r2SCAN run on LaRh4Sn6 (I-42m), In substituting for Sn (site 1 of 2), 1 in 18 finished: substitution energy = -0.3 eV
HSE06 run on CGe3Si4 (Pmm2), Sn_C defect, sublattice concentration 1/4 finished: calculated widest gap near the Fermi level = 0.474 eV, calculated gap between filled and empty levels = 0.474 eV
revTPSS run on Co2Pd3Si10 (Immm) (remark: doubtful: it includes the strain energy of another functional's geometry) finished: energy of formation = -0.4 eV/atom
r2SCAN run on ordered HgSe0.2Te0.8 (Cm), (010) face, 9.1-Å-thick slab (remark: doubtful: the cells may differ in a second way, such as a distortion that only some of them made, so their differences needn't come from the stated change) finished: electron affinity = 4.2 eV
PBEsol run on As2Mo (Cmc21) finished: density of states within about 0.2 eV of the Fermi level = 0.196 states/eV per atom
r2SCAN run on In2Al5GaSb2As6 (Fmm2) finished: volume = 26 Å³/atom
r2SCAN run on KZnSb (P-6m2), neutral Zn vacancy, 24-atom cell finished: calculated widest gap near the Fermi level = 0.550 eV, calculated gap between filled and empty levels = 0.000 eV
PET-MAD-S 1.6 (machine-learned potential) run on InGaBi2 (I-42d) finished: energy of formation = -0.1 eV/atom
r2SCAN run on CaCu6Sb4 (P3), Ca_Sb× defect (9-fold site), 33-atom supercell finished: mean outward shift of the defect site's first shell of neighbours = 0.240 Å, largest shift of a host atom = 0.390 Å
HSE06+D3 run on AsO2 (Pnma), isolated sheet, 2-layer slab finished: calculated band gap = 5.4 eV
r2SCAN run on MnRu5Al4 (P4/mmm), (110) surface, 6.3 Å film finished: work function = 4.8 eV
SevenNet-l3i5 (machine-learned potential) run on Ge3LaPt (Fmm2) finished: volume = 21 Å³/atom
HISS run on EuHg (Pm-3m), (110) face, 13.4-Å-thick slab (remark: doubtful) finished: density of states within about 0.2 eV of the Fermi level = 0.608 states/eV per atom
HISS run on BaCd4Pt2 (P42/mnm), Mg_Cd defect, sublattice concentration 1/16 finished: density of states within about 0.4 eV of the Fermi level = 0.274 states/eV per atom
HSE06 run on BeCdGe2P4 (I-4), Ag_Cd defect, sublattice concentration 1/5 (remark: doubtful: it includes the strain energy of another functional's geometry) finished: substitution energy = 1.5 eV
HSE06 run on ordered Sn0.0625Si0.4375Ge0.5 (P-42m), V_Si× defect (site 3 of 4), 32-atom supercell (remark: doubtful: the run may have ended in a false, metastable or unconverged electronic or spin state) finished: calculated gap between filled and empty levels = 0.000 eV